Computed values

With BEEF-vdW, we obtain for C54 titanium digermanide (Fddd) (compare: mixture) an energy of formation ΔEf at the BEEF-vdW level of -0.364 eV atom⁻¹, a σ(ΔEf) over the BEEF-vdW ensemble of 0.193 eV atom⁻¹, an ensemble error estimate for the energy with respect to the mixture of competing phases of 120 meV per atom and an ensemble fraction with E < E(competing-phase mixture) of 44 %.